Calculated properties

* bare m-ZrO2(-111) surface, surface Zr atom (bonded to 6 O, and to O of the adsorbate; 1.3 Å below the adsorbate-free surface's top heavy atom) beside intact adsorbed iPrOH, θ = 0.75 nm⁻²: PBEsol ΔSCF on r2SCAN+rVV10 geometries (remark: its lab check passed, but had no case like this; its calibration, in a metal, may not carry over; less sure for a transition metal in a compound) Zr 3d5/2 XPS binding energy referred to the vacuum level of the surface before adsorption and calibrated to a single measured peak 186.45 eV